Computed values

crystal  symmetry  case  method  remark  result
Na2 S4 Sn1 Zn1  No. 121  -  DFT (PBEsol)  -  formation energy from the elements -0.8 eV per atom
Cu4 Li1 Pt7  No. 25  -  r2SCAN meta-GGA  -  density of electronic states g(E) within roughly 0.4 eV on either side of the Fermi level 0.661 states/eV per atom
Bi2 Ca1 O6  No. 162  -  WC  without LO-TO splitting  top zone-centre optical mode 537 cm^-1
indium orthoniobate  No. 13  +1.5% strain applied along the [010] axis  HSE03  -  energy at which optical absorption first reaches 10 per micrometre 4.948 eV; reflectance at 589 nm 13.96 %; real part of the complex refractive index at 589 nm 2.193; extinction coefficient at 589 nm 0.000; real part of the complex refractive index at 193 nm 2.345; extinction coefficient at 193 nm 1.427
molybdenum(IV) bromide  No. 12  +0.8% strain applied along the [001] axis  HSE06 hybrid DFT  -  maximum local spin moment 0.962 μ_B
WCoPt2  I4/mmm  spins ferromagnetic  r2SCAN meta-GGA  -  density of electronic states g(E) within roughly 0.4 eV on either side of the Fermi level 0.925 states/eV per atom; spin polarization P close to the Fermi level -41.72 %; maximum local spin moment 1.571 μ_B
C6H8N2O2  No. 14  (010) biaxial strain, ε = +2%  rVV10  -  calculated E_gap 2.1 eV
C2 Co3 Cu3  No. 155  -  DFT (PBEsol)  -  mass density 8.245 g/cc; average nearest-neighbor distance 1.871 angstrom; a-axis lattice constant 4.568 angstrom; lattice constant c 13.09 angstrom; average Co-site bond length (2 nearest neighbors) 1.807 angstrom
La2PbHfO6  R3  -  DFT (PBEsol)  -  electron effective mass 2.00 mₑ
Ga1 Ge2 Ni1 O6  No. 146  -  DFT (PBEsol)  -  cell volume per atom 10 Å^3/atom
scandium diboride  No. 63  -  HSE06 hybrid DFT  -  density of electronic states g(E) within roughly 0.2 eV on either side of the Fermi level 0.393 states/eV per atom
Ag1 Ga2 In1 La1  No. 44  in the unit cell of LaCuInGa2  BEEF-vdW  -  density of electronic states g(E) within roughly 0.2 eV on either side of the Fermi level 0.354 states/eV per atom